Simulation summary

According to HSE06 hybrid DFT, tetragonal FePt₄Pd in P4/mmm, tetragonal (remark: doubtful: it includes the strain energy of another functional's geometry) has a formation energy of -0.25 eV/atom.
According to DFT (PBEsol), the (010) surface of Cu2ZnSiO4 in C2/m (5.6 Å film) has a calculated E_gap of 1.31 eV.
At the r2SCAN meta-GGA level, tetragonal In₄GaAs₄N in I4/m, tetragonal shows a N(E) within ~0.4 eV of E_F of 0.369 states/eV per atom.
At the HSE06 hybrid DFT level, rock salt InP shows a N(E) within ~0.4 eV of E_F of 0.419 states/eV per atom.
At the DFT (PBEsol) level, V_Ti (q = 0) in cubic TiTaNbIr in F-43m, cubic (32-atom supercell, elemental reference states) shows an E_f of 3.98 eV.
According to HSE06 hybrid DFT, the (001) face of cubic MgS₂ in Pa-3, cubic (9.1 Å slab) has a CBM depth below vacuum of 2.65 eV.
At the r2SCAN meta-GGA level, the (11-20) surface of RbTlI2 in R3m (12.3 Å film) shows a surface formation energy of 0.16 J m-2.
According to DFT (PBEsol), V_Sb (q = 0) (site 1 of 4) in orthorhombic InGa₆As₃Sb₄ in Imm2, orthorhombic (28-atom supercell, elemental reference states) has an E_f of 1.70 eV.
According to DFT (PBEsol), Fe_V in monoclinic VOF₂ in Cc, monoclinic (1/8 substitution) (remark: doubtful: the moment doesn't fit the electron count, so bands are partly filled on this k-mesh) has a net spin magnetic moment per cell of 10.59 μ_B and a maximum site-projected spin moment of 3.605 μ_B.
According to PET-MAD-S 1.6 (machine-learned potential), tetragonal AgCu in P4/nmm, tetragonal has a formation energy of 0.05 eV/atom.
According to DFT (PBEsol), orthorhombic Cd₂ZnSeTe₂ in Cmc2₁, orthorhombic has a lowest Γ-point phonon frequency excluding acoustic modes (imaginary reported as negative) of 32.07 cm-1.
At the r2SCAN+D3(BJ) level, a freestanding sheet of 2H-NbTe₂ in P6₃/mmc, hexagonal (1L nanosheet) shows a cleaving energy of 0.50 J m-2.